## (101) surface of α-cristobalite SiO2 with a single-silanol density of 4.9 nm⁻², C atom (in C12H34N4Zr; bonded to 3 H and N; C-N 1.45 Å) of reacted Zr(NEtMe)4 (turned into C12H34N4Zr (with H2 from the slab, on O)), adsorbate coverage of 0.61 per nm²
r2SCAN+rVV10 results
remark: other products may be lower
r(C-H): 1.10 angstrom
height above the topmost non-hydrogen atom of the adsorbate-free surface: 4.5 angstrom

## clean Si(100)-p(2×2) with buckled dimers, C atom (bonded to 3 H and Al) of intact adsorbed AlHMe2, adsorbate coverage of 0.85 per nm²
r2SCAN+rVV10 results
remark: at best metastable, as a reacted form is lower
r(C-H): 1.09 angstrom
r(C-Al): 1.93 angstrom
height above the topmost non-hydrogen atom of the adsorbate-free surface: 1.7 angstrom